First-principles data

1. SiO$_{2}$ on a 4H-SiC(1-100) substrate, O vacancy (charge 0; 0.3 Å into the amorphous SiO2 from the interface; nearest its centre are Si at 1.4 Å, Si at 1.5 Å and O at 2.5 Å) in a stack: PBEsol on HSE06 geometries (remark: atoms' shifts narrowly missed their lab check; one small model of the interface) defect-induced initial-state C 1s binding-energy shift for one atom 2.9 Å from the defect center (2nd highest value among 3 site types at that distance) 0.04 eV, defect-induced ΔE$_{B}$(C 1s) (initial state, one atom 2.9 Å from the defect center, highest of 3 distinct values there) 0.19 eV, defect-induced initial-state O 1s binding-energy shift for one atom 3.1 Å from the defect center (lower-valued of 2 site types at that distance) -0.01 eV, initial-state O 1s BE shift due to the defect for the atom with the higher of 2 distinct values 3.1 Å from its center 0.08 eV, initial-state contribution to the defect-induced O 1s binding-energy shift of an atom 3.2 Å from the defect's center 0.04 eV, initial-state contribution to the defect-induced Si 2p binding-energy shift of an atom 3.3 Å from the defect's center -0.08 eV